Calculated properties

compound	space group	system	functional	remark	change in the rigid work of separation per H atom (from the pure crystal's) [eV]	peak traction (in rigid separation) [GPa]	relative change in the peak traction (from the pure crystal's) [%]
Fe	Im-3m, No. 229	cleavage along a (100) plane decorated with H interstitials, hydrogen sheet concentration 3.22/nm², equivalent to 1 in every 4 primitive planar cells, neutral supercell, split at an interlayer distance of 1.39 Å	DFT (PBEsol)	not checked against measurements	-0.52	39.4	-4.0